Simulation summary

Compound  Method  Result
Ge incorporated in Si(001) at ε = −2.3% under Sb exposure with Δμ(Sb) = −0.25 eV  r²SCAN  surface energy σ 0.600 J/m^2; clearing threshold in Δμ -1.01 eV; distance to the nearest phase boundary 0.76 eV; ΔE (segregation) -0.0448 eV
Bi incorporated in Si(001) at ε = +2% under Sb exposure with Δμ(Sb) = −0.565 eV  r²SCAN  surface energy σ 0.864 J/m^2; clearing threshold in Δμ -1.12 eV; average surface stress σs 0.0774 N/m; distance to the nearest phase boundary 0.53 eV; ΔE (segregation) -1.98 eV
Sb incorporated in Ge(001) at ε = −1.5% under H exposure with Δμ(H) = −0.45 eV  Ours   (r2SCAN)  surface energy σ 0.875 J/m^2; clearing threshold in Δμ -0.633 eV; distance to the nearest phase boundary 0.18 eV; ΔE (segregation) -1.85 eV